crystal	space group	system	functional	remark	result
polar orthorhombic (Pca21) HfO2 with Al on 3.12% of the cation sites and Ta on 3.12% of the cation sites	-	stress-free, one quasi-random Hf30AlTaO64 cell, uniform polarization reversal with the polar and spacer layers swapping roles	GGA-PBEsol	not checked against measurements	energy barrier to polarisation reversal, ΔEb 65.5 meV per formula unit; E_reversed − E_initial (dopants fixed in place) -1.7 meV per formula unit; ½ΔP on switching, c-axis component 52.2 μC/cm²
Rh	Fm3̄m	vacancy-mediated jump of one Si solute atom into an adjacent vacant Rh site, 2.69 Å jump with fractional vector 0, 0.5, 0.5	PBEsol + a wind-force scattering model	the same calculation in r2SCAN missed its lab check; its sign is often wrong in transition metals	wind effective charge–resistivity product K for current along the hop direction (negative if the atom is pushed with the electrons) 70 μΩ·cm